First-principles data

We ran AM05 on cubic B₄As₃P [P-43m] and found that its Δn (ne − no) is 0.000.

We ran r2SCAN on ZrCu2Ge [P63/mmc] and found that its phonon-limited basal-plane resistivity at 300 K is 26.29 μΩ-cm, its c-axis electron-phonon resistivity at 300 K is 36.51 μΩ-cm, its EPC constant λ is 0.125 and its average distance an electron travels between collisions at 300 K is 19.17 nm.

When Ba2MgS2Br2 [I4/mmm] (+2% biaxial strain in the (100) plane) is calculated with r2SCAN, the cell volume per atom is 30.3 Å³/atom.

When tetragonal Zn₅S₂SeTe₂ [I-4m2] is calculated with DSH, the calculated band gap Eg is 2.37 eV.

We ran PBEsol on cubic Be₃CdSe₄ [P-43m] and found that its cell volume per atom is 19.5 Å³/atom.

We ran r2SCAN on monoclinic Ag₂HgGeSSe₃ [Cm] (-0.5% biaxial strain in the (001) plane) and found that its softest optical mode frequency at q = 0 (negative if unstable) is 17.66 cm-1.

We ran r2SCAN on PdSe [P42/mmc] (at 1.5 GPa) and found that its DOS near EF (about ±0.2 eV) is 0.281 states/eV per atom and its ⟨vF⟩ is 2.418 10⁵ m/s.

We ran PBEsol on trigonal PbZnSSe [P3m1] (remark: doubtful) and found that its low-frequency dielectric constant is 19.4.